First-principles data

Compound, System, Method, Remark, Result
two-atom system of uncharged Rb and Cs in free space, "lowest state found, referenced to the free atoms", scalar-relativistic LDA, not checked against measurements, V(r = 0.8 Å) 610.3 eV; V(r = 0.9 Å) 393.0 eV; V(r = 1 Å) 265.8 eV; V(r = 1.1 Å) 185.6 eV; V(r = 1.2 Å) 131.9 eV; V(r = 1.3 Å) 94.28 eV
an isolated pair of neutral Kr and W atoms, "lowest electronic state found, relative to the separate atoms", scalar-relativistic CCSD(T), "not checked against measurements; lacks spin-orbit coupling, which matters here", V(r = 3 Å) 0.111 eV; V(r = 3.25 Å) 0.027 eV
two-atom system of uncharged H and N in free space, "lowest state found, referenced to the free atoms", scalar-relativistic r²SCAN, not checked against measurements, V(r = 0.6 Å) 7.458 eV; V(r = 0.7 Å) 1.270 eV; V(r = 0.8 Å) -1.783 eV; V(r = 0.9 Å) -3.157 eV
two-atom system of uncharged Br and In in free space, "lowest state found, referenced to the free atoms", scalar-relativistic PBE0, not checked against measurements, V(r = 0.3 Å) 10259.4 eV; V(r = 0.35 Å) 6952.8 eV; V(r = 0.4 Å) 4926.6 eV; V(r = 0.45 Å) 3468.1 eV; V(r = 0.5 Å) 2498.1 eV; V(r = 0.6 Å) 1408.3 eV
an isolated pair of neutral O and Cr atoms, "lowest electronic state found, relative to the separate atoms", scalar-relativistic CCSD(T), not checked against measurements, V(r = 0.9 Å) 35.38 eV; V(r = 1 Å) 19.12 eV; V(r = 1.1 Å) 8.764 eV; V(r = 1.2 Å) 2.507 eV; V(r = 1.3 Å) -1.098 eV; V(r = 1.4 Å) -3.083 eV
an isolated pair of neutral Be and C atoms, "lowest electronic state found, relative to the separate atoms", scalar-relativistic ωB97M-V, not checked against measurements, V(r = 1.2 Å) 1.402 eV; V(r = 1.3 Å) -0.141 eV; V(r = 1.4 Å) -1.253 eV
two-atom system of uncharged N and P in free space, "lowest state found, referenced to the free atoms", scalar-relativistic PBE0, not checked against measurements, V(r = 0.1 Å) 7976.2 eV; V(r = 0.125 Å) 5606.2 eV; V(r = 0.15 Å) 4150.1 eV; V(r = 0.2 Å) 2514.2 eV; V(r = 0.25 Å) 1630.3 eV; V(r = 0.3 Å) 1092.2 eV
two-atom system of uncharged As and Nb in free space, "lowest state found, referenced to the free atoms", scalar-relativistic MP2, not checked against measurements, V(r = 0.9 Å) 244.5 eV; V(r = 1 Å) 158.1 eV; V(r = 1.1 Å) 102.8 eV; V(r = 1.2 Å) 66.82 eV; V(r = 1.3 Å) 42.71 eV; V(r = 1.4 Å) 26.68 eV
two-atom system of uncharged Sn and Tl in free space, "lowest state found, referenced to the free atoms", scalar-relativistic CCSD(T), "not checked against measurements; lacks spin-orbit coupling, which matters here", V(r = 2 Å) 3.734 eV; V(r = 2.2 Å) 0.712 eV; V(r = 2.4 Å) -0.905 eV; V(r = 2.6 Å) -1.609 eV
an isolated pair of neutral Sc and Ir atoms, "lowest electronic state found, relative to the separate atoms", scalar-relativistic CCSD(T), "not checked against measurements; lacks spin-orbit coupling, which matters here", V(r = 1 Å) 135.3 eV; V(r = 1.1 Å) 80.96 eV; V(r = 1.2 Å) 47.41 eV; V(r = 1.3 Å) 26.41 eV; V(r = 1.4 Å) 13.33 eV; V(r = 1.5 Å) 5.311 eV
two-atom system of uncharged S and In in free space, "lowest state found, referenced to the free atoms", scalar-relativistic LDA, not checked against measurements; the basis may hold a barely bound electron too tightly, V(r = 0.45 Å) 1927.3 eV
two-atom system of uncharged Co and La in free space, "lowest state found, referenced to the free atoms", scalar-relativistic r²SCAN, not checked against measurements; r2SCAN's free Co atom has a configuration that isn't the lowest in CCSD(T); r2SCAN's free La atom has a configuration that isn't the lowest in CCSD(T), V(r = 1 Å) 132.5 eV; V(r = 1.1 Å) 76.94 eV; V(r = 1.2 Å) 44.32 eV; V(r = 1.3 Å) 24.62 eV; V(r = 1.4 Å) 12.50 eV; V(r = 1.5 Å) 5.061 eV
two-atom system of uncharged He and Hg in free space, "lowest state found, referenced to the free atoms", scalar-relativistic PBE0, not checked against measurements, V(r = 2.4 Å) 0.275 eV; V(r = 2.6 Å) 0.146 eV; V(r = 2.8 Å) 0.074 eV; V(r = 3 Å) 0.035 eV
two-atom system of uncharged Y and Nb in free space, "lowest state found, referenced to the free atoms", scalar-relativistic MP2, not checked against measurements, V(r = 1.5 Å) 17.07 eV; V(r = 2 Å) -1.769 eV
two-atom system of uncharged Li and K in free space, "lowest state found, referenced to the free atoms", scalar-relativistic MP2, not checked against measurements, V(r = 0.6 Å) 117.9 eV; V(r = 0.7 Å) 79.28 eV; V(r = 0.8 Å) 55.30 eV; V(r = 0.9 Å) 38.55 eV; V(r = 1 Å) 26.60 eV; V(r = 1.1 Å) 18.27 eV
two-atom system of uncharged Ne and Cl in free space, "lowest state found, referenced to the free atoms", scalar-relativistic CCSD(T), not checked against measurements, V(r = 0.45 Å) 624.3 eV; V(r = 0.5 Å) 480.4 eV; V(r = 0.6 Å) 271.4 eV; V(r = 0.7 Å) 155.0 eV; V(r = 0.8 Å) 92.03 eV; V(r = 0.9 Å) 57.08 eV
single gas-phase pair of neutral F atoms, "lowest state found, referenced to the free atoms", scalar-relativistic MP2, not checked against measurements, V(r = 0.3 Å) 862.3 eV; V(r = 0.35 Å) 597.2 eV; V(r = 0.4 Å) 418.5 eV; V(r = 0.5 Å) 211.5 eV; V(r = 0.6 Å) 109.3 eV; V(r = 0.7 Å) 56.30 eV
two-atom system of uncharged Sr and Sn in free space, "lowest state found, referenced to the free atoms", scalar-relativistic MP2, not checked against measurements, V(r = 0.4 Å) 5331.1 eV; V(r = 0.45 Å) 3775.3 eV; V(r = 0.5 Å) 2766.9 eV; V(r = 0.6 Å) 1598.6 eV; V(r = 0.7 Å) 964.7 eV; V(r = 0.8 Å) 582.0 eV
an isolated pair of neutral Pb and Bi atoms, "lowest electronic state found, relative to the separate atoms", scalar-relativistic LDA, "not checked against measurements; lacks spin-orbit coupling, which matters here", V(r = 2 Å) 3.010 eV; V(r = 2.2 Å) -0.945 eV; V(r = 2.4 Å) -2.506 eV; V(r = 2.6 Å) -3.101 eV
two-atom system of uncharged Cl and Re in free space, "lowest state found, referenced to the free atoms", scalar-relativistic PBE0, "not checked against measurements; lacks spin-orbit coupling, which matters here", V(r = 1 Å) 131.8 eV; V(r = 1.1 Å) 83.14 eV; V(r = 1.2 Å) 52.18 eV; V(r = 1.3 Å) 32.64 eV; V(r = 1.4 Å) 19.99 eV; V(r = 1.5 Å) 11.37 eV
two-atom system of uncharged Al and Re in free space, "lowest state found, referenced to the free atoms", scalar-relativistic ωB97M-V, not checked against measurements, V(r = 0.25 Å) 9171.8 eV; V(r = 0.3 Å) 5831.7 eV; V(r = 0.35 Å) 3902.7 eV; V(r = 0.4 Å) 2717.5 eV; V(r = 0.45 Å) 1940.3 eV; V(r = 0.5 Å) 1403.7 eV
two-atom system of uncharged Sr and Ba in free space, "lowest state found, referenced to the free atoms", scalar-relativistic ωB97M-V, not checked against measurements, V(r = 0.35 Å) 8215.4 eV; V(r = 0.4 Å) 5623.6 eV; V(r = 0.45 Å) 4022.5 eV; V(r = 0.5 Å) 2986.6 eV; V(r = 0.6 Å) 1735.1 eV; V(r = 0.7 Å) 1024.6 eV
two-atom system of uncharged Si and Ar in free space, "lowest state found, referenced to the free atoms", scalar-relativistic r²SCAN, not checked against measurements, V(r = 1.6 Å) 6.594 eV; V(r = 1.8 Å) 2.935 eV; V(r = 2 Å) 1.305 eV; V(r = 2.2 Å) 0.559 eV; V(r = 2.4 Å) 0.212 eV; V(r = 2.6 Å) 0.051 eV
an isolated pair of neutral Ne and Sc atoms, "lowest electronic state found, relative to the separate atoms", scalar-relativistic ωB97M-V, not checked against measurements, V(r = 0.4 Å) 967.2 eV; V(r = 0.45 Å) 712.4 eV; V(r = 0.5 Å) 519.7 eV; V(r = 0.6 Å) 285.2 eV; V(r = 0.7 Å) 167.5 eV; V(r = 0.8 Å) 105.6 eV